First-principles data

formula & symmetry & case & method & remark & E$_f$ [eV] \\
\hline
Ba2UMnO6 & Fm-3m & neutral Mn vacancy, 40-atom cell, from the pure elements & PBEsol & doubtful & 1.04 \\
trigonal Al1 Fe1 Mn7 Ta3 & #156 & neutral aluminum-on-tantalum antisite (Al$_{Ta}$) (next to 3 Al, 3 Fe, 9 Mn and 1 Ta), 36 atoms per supercell, pure elements as reference & r²SCAN & - & 0.65 \\